Simulation summary

PBE+D3(BJ) predicts that a 2D sheet of Hf3TaSe8 (C2/m) (1 layer) has a DOS within ~0.2 eV of E_F of 0.297 states/eV per atom.
PBE gives pyrite-type NiS2(001) surface (8.3 Å film) a DOS within ~0.2 eV of E_F of 0.614 states/eV per atom.
r2SCAN predicts that a (111)-cut slab of Cr (about 7 Å thick, with Mn for the outermost Cr) (remark: doubtful) has a DOS within ~0.2 eV of E_F of 0.588 states/eV per atom, a spin polarization near E_F of 15.85 % and a maximum site-projected spin moment of 3.612 Bohr magnetons.
PBE predicts that NbRu3Al2 (Cmmm) has a DOS within ~0.2 eV of E_F of 0.355 states/eV per atom.
LDA gives AgCu2Sn(001) surface (Cmcm) (8.8 Å film) a DOS within ~0.2 eV of E_F of 0.303 states/eV per atom.
PBEsol gives ordered Hf0.5Ti0.5N(11-20) surface (P-6m2) (7.6 Å film) a DOS within ~0.2 eV of E_F of 0.616 states/eV per atom.
PBE predicts that PdNiGeSi (Pmm2) has a DOS within ~0.2 eV of E_F of 0.294 states/eV per atom and a mean magnitude of the group velocity on the Fermi surface of 6.229 10⁵ m/s.
PBEsol gives the (100) surface of TiNiGeSi (Pmn21) (3.8 Å film) a DOS within ~0.2 eV of E_F of 0.625 states/eV per atom.
PBE predicts that ordered Sn0.5Ge0.5 (F-43m) (remark: doubtful) has a DOS within ~0.2 eV of E_F of 0.059 states/eV per atom.
PBE predicts that TaSnSe4 (P2/m) has a DOS within ~0.2 eV of E_F of 0.423 states/eV per atom.
PBEsol gives PtNiSi2(100) surface (Pmn21) (3.5 Å film) a DOS within ~0.2 eV of E_F of 0.725 states/eV per atom.
r2SCAN predicts that ε-Ag3Sn(100) surface (9.5 Å film) has a DOS within ~0.2 eV of E_F of 0.263 states/eV per atom.
rev-vdW-DF2 gives TiGaSb(100) surface (Fdd2) (7.9 Å film) a DOS within ~0.2 eV of E_F of 0.847 states/eV per atom.
PBE predicts that TaTiO4(010) surface (Cmmm) (10.2 Å film) has a DOS within ~0.2 eV of E_F of 0.432 states/eV per atom, a spin polarization near E_F of 78.87 % and a maximum site-projected spin moment of 0.437 Bohr magnetons.
r2SCAN gives B2 RuSi (remark: doubtful) a DOS within ~0.2 eV of E_F of 0.105 states/eV per atom.
LDA predicts that the (100) surface of Cu2Zn (C2/m) (15.7 Å film) has a DOS within ~0.2 eV of E_F of 0.315 states/eV per atom.